LC-ωPBE-D3(BJ)/SMD//B3LYP-D4 run on the aqueous cleavage of the Si-As bond of SiF3-AsH2 (a cluster model of arsenic-doped silicon) by F⁻, 3 further explicit waters, etchant at 1 mol/L, associative path (remark: this method missed its lab check; no saddle was found, so a constrained structure stands in for it) finished: Gibbs energy of the first transition state relative to the separated reactants (Si-F forms, 25 °C) = 33.3 kJ/mol
PBE0-D3(BJ)/SMD//B3LYP-D4 run on oxidative attack of aqueous H₂O₂ on the Si–C bond of the Si(OH)₂F-CH₃ cluster used to model a low-κ organosilicate, microsolvated by 3 additional H2O, c(etchant) = 1 mol/L, oxidation in multiple steps (remark: this method missed its lab check; in ωB97M-V/SMD it lies below a neighboring minimum, so is no barrier from that side) finished: Gibbs energy of the first transition state relative to the separated reactants (Si-O forms and H transfer, 25 °C) = 60.1 kJ/mol
ωB97M-V/C-PCM//B3LYP-D4 run on aqueous-phase oxidation of Al(OH)₂(H₂O)-PH₂ (a model cluster for AlP) with Br₂ at the Al-P bond, microsolvated by 3 additional H2O, c(etchant) = 1 mol/L, oxidation in multiple steps (remark: this method missed its lab check; no saddle was found, so a constrained structure stands in for it; in ωB97M-V/SMD it lies below a neighboring minimum, so is no barrier from that side; includes the metal's uptake of water; the metal may hold too few waters) finished: Gibbs energy of the first transition state relative to the separated reactants (P-Br forms and Br-Br breaks, 25 °C) = -5.2 kJ/mol, Gibbs energy of the second transition state relative to the separated reactants (Al-P breaks, 25 °C) = -206.3 kJ/mol
LC-ωPBE-D3(BJ)/SMD//B3LYP-D4 run on aqueous cleavage of the Sn-O bond of Sn(OH)3-OGa(OH)2(H2O) (a cluster model of an oxide of In, Ga, Zn or Sn, such as IGZO or ITO) by H2O2 (keeping its O-O bond), 3 extra explicit H2O, [etchant] = 1 M, incoming ligand coordinates to the metal first (remark: this method missed its lab check; includes the metal's uptake of water; the metal may hold too few waters; forms with a further bridge, which can be much lower, were left out) finished: Gibbs energy of the first transition state relative to the separated reactants (Sn-O forms, 25 °C) = -29.8 kJ/mol, Gibbs energy of the first intermediate relative to the separated reactants (with the bond whole and a new group other than water on the metal, 25 °C) = -57.3 kJ/mol, Gibbs energy of the second transition state relative to the separated reactants (H transfer, 25 °C) = -45.9 kJ/mol
ωB97M-V/SMD//B3LYP-D4 run on Si(SiH₃)₃-Cl + OH⁻ (Si-Cl cleavage in water, cluster model of halogen-etched Si), 4 extra explicit H2O, [etchant] = 1 M, associative pathway (remark: this method missed its lab check; no saddle was found, so a constrained structure stands in for it) finished: Gibbs energy of the first transition state relative to the separated reactants (Si-O forms, 25 °C) = 29.9 kJ/mol
ωB97M-V/SMD//B3LYP-D4 run on breaking of the Si-N bond of Si(SiH₃)(NH₂)₂-NHSiH₃ by HF in water (silicon-rich nitride cluster model), 3 extra explicit H2O, [etchant] = 1 M, associative pathway (remark: this method missed its lab check) finished: Gibbs energy of the first transition state relative to the separated reactants (Si-F forms, 25 °C) = 3.8 kJ/mol
PBE0-D3(BJ)/SMD//B3LYP-D4 run on neutral hydrolysis of the Si-O bond of Si(CH₂OH)(OH)₂-OSiH₃ in water (cluster model of a low-k film or silane monolayer), pure water, 3 explicit water molecules added, via the associative pathway (remark: this method missed its lab check; in ωB97M-V/SMD it lies below a neighboring minimum, so is no barrier from that side) finished: Gibbs energy of the first transition state relative to the separated reactants (Si-O forms and 2 H transfers, 25 °C) = 69.7 kJ/mol, Gibbs energy of the second transition state relative to the separated reactants (Si-O breaks and H transfer, 25 °C) = 73.1 kJ/mol
LC-ωPBE-D3(BJ)/SMD//B3LYP-D4 run on aqueous SiH₂(OH)-GeH₃ + F⁻ reaction (Si–Ge cleavage, SiGe cluster model), 3 extra explicit H2O, [etchant] = 1 M, associative pathway (remark: this method missed its lab check; no saddle was found, so a constrained structure stands in for it) finished: Gibbs energy of the first transition state relative to the separated reactants (Si-F forms, 25 °C) = 41.6 kJ/mol
ωB97M-V/C-PCM//B3LYP-D4 run on wet-etch step in which aqueous HF₂⁻ breaks the Nb-O bond of the Nb₂O₅ cluster model NbO(OH)₂-ONbO(OH)₂, 3 extra explicit H2O, [etchant] = 1 M, incoming ligand coordinates to the metal first (remark: this method missed its lab check; in ωB97M-V/SMD it lies below a neighboring minimum, so is no barrier from that side; includes the metal's uptake of water; the metal may hold too few waters; forms with a further bridge, which can be much lower, were left out) finished: Gibbs energy of the first transition state relative to the separated reactants (Nb-F forms and H transfer, 25 °C) = -58.9 kJ/mol
LC-ωPBE-D3(BJ)/SMD//B3LYP-D4 run on aqueous cleavage of the Si-H bond of SiF3-H by F⁻ with NH4⁺, 3 extra explicit H2O, [preassociated etchant] = 1 M, associative mechanism (remark: this method missed its lab check; no saddle was found, so a constrained structure stands in for it; in ωB97M-V/SMD it lies below a neighboring minimum, so is no barrier from that side) finished: Gibbs energy of the first transition state relative to the separated reactants (Si-F forms, 25 °C) = 28.6 kJ/mol
ωB97M-V/SMD//B3LYP-D4 run on wet-etch step in which aqueous OH⁻ and N(CH₃)₄⁺ together break the Si-O bond of the SiO₂ model Si(OH)F₂-OSi(OH)₃, 3 extra explicit H2O, [preassociated etchant] = 1 M, associative mechanism (remark: this method missed its lab check; in ωB97M-V/SMD it lies below a neighboring minimum, so is no barrier from that side) finished: Gibbs energy of the first transition state relative to the separated reactants (Si-O forms, 25 °C) = -20.1 kJ/mol
r²SCAN-D4/SMD//B3LYP-D4 run on H₂O₂/NH₃ oxidation of the Si-Si bond in SiH(OSiH₃)(SiH₃)-SiH₃, a cluster model of the native oxide on silicon, in water, multi-step oxidation pathway, 3 extra explicit waters, 1 mol L⁻¹ pre-associated etchant (remark: this method missed its lab check; in ωB97M-V/SMD it lies below a neighboring minimum, so is no barrier from that side) finished: Gibbs energy of the first transition state relative to the separated reactants (Si-O forms and H transfer, 25 °C) = 25.9 kJ/mol